Computed values

r²SCAN+rVV10 run on amorphous SiO₂ with 4.1 OH/nm², HfCl4 adsorbed on a full inhibitor layer of dichlorodimethylsilane (bound by SiMe2Cl2 + H* → SiC2H6Cl* + HCl; 2.8 per nm²), less one molecule per cell,, supercell area of 1.45 nm² (remark: one patch of a glass that a learned potential made; the slab has a lower form) finished: closest Hf···O contact, Hf of the molecule to O of the surface = 2.30 Å, z(Hf, precursor) − z(top heavy atom, undisturbed layer) = -1.1 Å, Q_Bader(adsorbate) = -0.03 e
r²SCAN-D4//ωB97X-D3(BJ) run on gas-phase NbI₄ fragmenting into NbI₃ and atomic iodine (remark: not checked against measurements) finished: BDE(0 K) = 2.89 eV
r²SCAN+rVV10//rev-vdW-DF2 run on the reaction cyclo[CCHCHCHCH]* → CHCHCHCCH* on Si-terminated MnP-type RhSi(011) (axes b < a < c) (remark: the same calculation in rev-vdW-DF2 missed its lab check) finished: forward activation barrier from the adsorbed reactant = 1.47 eV
r²SCAN-D4//ωB97X-D3(BJ) run on ionizing collision of an electron with a free NiO(OH) molecule producing Ni(OH) + O⁺ + 2e (remark: not checked against measurements) finished: thermochemical threshold Eth(0 K) = 18.09 eV
r²SCAN+rVV10 run on La-doped wurtzite Al₀.₇₅Sc₀.₂₅N with La on 8.33% of cation sites, (0001) film with εxx = εyy = +1% in the film plane, one Al₃₂Sc₁₂La₄N₄₈ SQS supercell, all dipoles reversed together via the layered hexagonal structure finished: average volume per cation in the transition-state structure = 22.19 Å³, c/a ratio at the transition state = 1.394, calculated VBM–CBM gap (at the transition state) = 1.82 eV
r²SCAN+rVV10 run on a free-standing (100) film of 8 cation layers cut from cubic (Fm-3m) ZrO2, bare, held to its symmetry (remark: not checked against measurements; keeps its phase only while its symmetry is held) finished: average bond length d_avg in cation layer 1 from the surface (mean of both sides of the slab) = 2.062 Å, average bond length d_avg in cation layer 2 from the surface (mean of both sides of the slab) = 2.194 Å, average bond length d_avg in cation layer 3 from the surface (mean of both sides of the slab) = 2.196 Å, average bond length d_avg in cation layer 4 from the surface (mean of both sides of the slab) = 2.199 Å
r²SCAN ΔSCF on r²SCAN+rVV10 geometries run on amorphous Al₂O₃ with 7.2 OH groups/nm², N atom (in NH2; bonded to 2 H, and to O of the surface; accepting an H bond from O) of reacted NH (turned into NH2 (with H from the slab, on O)), surface concentration Γ = 0.90 nm⁻² (remark: not checked against measurements; one small patch, and a learned potential made the glass; the surface is metastable, as it has a lower form; other products may be lower) finished: EB(N 1s) − EB(N 1s of N bonded to 3 H in gas-phase NH₃) = 0.45 eV, ΔBE_initial(N 1s) vs. N bonded to 3 H in NH₃(g) = 2.21 eV, screening term in ΔEB(N 1s) relative to N bound to 3 H in NH₃(g) = -1.76 eV
r²SCAN+rVV10 run on NF₃ on hydroxylated wz-ZnO(101̄0) (3.0 terminal OH, 3.0 bridging OH, 3.0 H₂O per nm²), undissociated, 0.75 molecules/nm² (remark: at best metastable, as a reacted form is lower in r2SCAN+rVV10) finished: E_def,surf = 0.00 eV, distortion energy of the adsorbate, E_dist,ads = 0.00 eV, interaction energy of adsorbate and substrate frozen in their adsorbed geometries = -0.30 eV, nonlocal vdW term of the adsorption energy = -0.18 eV, zero-point energy change upon adsorption (ΔZPE) = 0.02 eV, largest harmonic wavenumber of the adsorbed species = 1037 cm^-1
ωB97X-D3(BJ) run on gaseous RhF2(NH2), name: amidodifluororhodium (remark: a ground state's spin is unsure) finished: center-to-ligand Rh-F separation = 1.885 Å, r(Rh-N) = 1.833 Å, θ(F–Rh–F) = 176 °, F–Rh–N angle = 92 °
transition-state theory on PBE0-D3(BJ) run on gas-phase reaction B(OtBu)3 + HF → BF(OtBu)2 + tBuOH (remark: not checked against measurements; the barrier from the reactants' complex may be much higher) finished: log10 of the pseudo-first-order rate constant in s⁻¹ at 100 Pa of co-reactant and 200 °C = -4.5, log10 of the pseudo-first-order rate constant in s⁻¹ at 100 Pa of co-reactant and 300 °C = -3.2, log10 of the pseudo-first-order rate constant in s⁻¹ at 100 Pa of co-reactant and 400 °C = -2.3
LDA on r²SCAN+rVV10 geometries run on a free-standing (100) film of 8 cation layers cut from tetragonal (P42/nmc) HfO2, indexed on a 3.6 × 3.6 × 5.2 Å cell, with 1 HF taken up on each face per 37 Å² cell (remark: not checked against measurements; it may have no barrier to the lower form; rough, as the bare film leaves this phase; only metastable) finished: ΔE_ads per HF vs. the bare slab (exothermic if negative) = -2.181 eV
rev-vdW-DF2//r²SCAN+rVV10 run on bare Mo(110) surface, reaction MoO2Cl2 → MoO2Cl* + Cl* at a full inhibitor layer of benzenethiol (bound by PhSH → C6H5* + S* + ½ H2; 2.0 per nm²), supercell area of 1.54 nm² (remark: not checked against measurements; other bonds change too) finished: energy change of reaction from isolated reactants to adsorbed products = -3.17 eV
DFT (r2SCAN) run on copper (Cu) (Fm3̄m, #225), substitutional Al-Si pair (both on Cu sites), supercell of 108 sites, pair distance 2.70 Å, ideal sites 2.53 Å apart, 4 shared host neighbours (remark: this method missed its lab check on indium's pairs in Cu and Ag) finished: Eb (positive if bound) = -0.162 eV
B2GP-PLYP-D3(BJ)//ωB97X-D3(BJ) run on the gas-phase dissociative ionization e⁻ + AlClBr2 → AlBr2 + Cl⁺ + 2 e⁻ (remark: not checked against measurements) finished: thermochemical threshold Eth(0 K) = 17.70 eV
rev-vdW-DF2 run on pristine Au(111), ordered monolayer of the carboxylic acid C13H26O2 (R-COOH → RCOO* + ½ H2, R = dodecyl), coverage 5.49 molecules nm⁻², 2 per surface cell (remark: this kind of calculation missed its lab check; such changes were mostly too negative; without the herringbone reconstruction) finished: work-function modification Δϕ due to the coating = -1.03 eV
r²SCAN+rVV10 run on phosphosilicate glass (P/Si molar ratio 0.125, simulated as Si₃₂P₄O₇₄), reaction Si-O + NH3 → Si-NH2 + H-O of one molecule with one Si-O bond, at a typical Si–O–Si linkage of 161°, breaking bond 1.6 Å, target Si bonded to 4 O, leaving O to 2 Si (remark: the glass is a bond-switching model; the attacked bond doesn't fully break) finished: zero-point energy correction to the transition-state energy relative to the free gas and the empty glass = 0.05 eV
HSE06 ΔSCF run on Si4O5N2 on Si(001), Si atom (bonded to 4 Si at 2.35 to 2.44 Å; 3.8 Å from the defect's centre; 3.2 Å into the Si from the interface) at a Si vacancy (charge 0; 0.6 Å into the Si from the interface) in a stack (remark: atoms' shifts narrowly missed their lab check; one small model of the interface; atoms move off their sites; the frozen core made Si's shifts 12% too large in test molecules) finished: ΔEB(Si 2p) referenced to the mean EB inside the Si without the defect = 0.11 eV
PBEsol on r²SCAN+rVV10 geometries run on perovskite LaLuO3, (001) film at +1% biaxial strain, space group P21/m, pseudocubic axes a ≤ b (remark: not checked against measurements) finished: mean La Born charge Z* parallel to a = 4.30 e, mean La BEC along b = 3.79 e, mean cc component of the Born effective charge tensor of La = 4.28 e, mean Lu Born charge Z* parallel to a = 3.82 e, mean Lu BEC along b = 3.79 e, mean cc component of the Born effective charge tensor of Lu = 3.85 e
hybrid DFT (HSE06) run on monoclinic HfO₂ (P21/c) alloyed with Si and Ce at 6.25% and 6.25% of the metal sites, respectively, cell and ions relaxed to zero stress, single Hf₂₈Si₂Ce₂O₆₄ SQS cell (remark: not checked against measurements) finished: average high-frequency dielectric constant ε∞ = 4.25
optB88-vdW//rev-vdW-DF2 run on Ir(EtCp)(chd) adsorbed on Ir(111), chd: 1,3-cyclohexadiene (remark: the same calculation in rev-vdW-DF2 missed its lab check) finished: adsorption energy ΔE_ads (exothermic negative) = -1.39 eV, ΔEf (vs. Ir(s), CH₄(g), H₂(g)) = 12.80 eV
RPBE//rev-vdW-DF2 run on the reaction Co(Me-amd)2(g) → Co(s) + 2 CH3CN(g) + 2 HCN(g) + H2(g) + 2 CH4(g), Me-amd: N,N'-dimethylacetamidinate (remark: this method missed its lab check, putting depositions too far uphill) finished: reaction energy (electronic) = 1.13 eV, free energy change of the reaction at 200 °C, 1 bar of each gas = -3.55 eV, free energy change of the reaction at 300 °C, 1 bar of each gas = -4.39 eV, free energy change of the reaction at 400 °C, 1 bar of each gas = -5.22 eV
ωB97M-V//ωB97X-D3(BJ) run on gas-phase DI channel e⁻ + CF₃CHFCF₃ → 2e⁻ + CF₃CHFCF₂⁺ + F, parent molecule: 1,1,1,2,3,3,3-heptafluoropropane finished: thermochemical threshold Eth(0 K) = 13.93 eV
B2GP-PLYP-D3(BJ)//ωB97X-D3(BJ) run on neutral loss of AsH₃ on electron ionization of gaseous AlH(AsH₃) (products: AlH⁺ + AsH₃ + 2 e⁻) (remark: not checked against measurements; the neutral has a lower form) finished: thermochemical threshold Eth(0 K) = 8.31 eV
r²SCAN+rVV10 run on isolated Bi atom on defective free-standing ML GaS (one V_S, upper face), at its adsorption site for approach from above (remark: this method missed its lab check) finished: z coordinate relative to the sheet's mid-plane = 3.07 Å